Calculated properties

monoclinic Zn4TiGe2SiN8 [P2] by r2SCAN -> volume 11 Å³/atom
monoclinic CsRbC2O4 [P2_1/c], (111) slab by r2SCAN+rVV10 (remark: perhaps lowered by a distortion) -> surface energy 0.3 J/m2
FeCo6Ni [P-6m2] by r2SCAN -> magnetic moment 1.8 μB/atom
tetragonal Ag3Ge5As4P2 [I-42m], neutral vacancy on the Ag sublattice (V_Ag) by r2SCAN -> change of the net moment by a vacancy 0.00 μB